Computed values

| formula | case | method | remark | E_TS − E_IS, with the adsorbed reactant as initial state [eV] | transition-state level on the energy profile, with the gas-phase reactant as zero [eV] |
|---|---|---|---|---|---|
| the reaction Rh(hfac)(CO)2* → Rh(CO)2* + hfac* on Rh(211) precovered with 10.1 H per nm² | 1.78 nm² cell, hfac: hexafluoroacetylacetonate | rev-vdW-DF2 | this method missed its lab check on clean surfaces' barriers; the barrier may be far too high, as the path may not begin at the reactant's lowest pose; DFT didn't follow the whole path | 1.05 | -1.90 |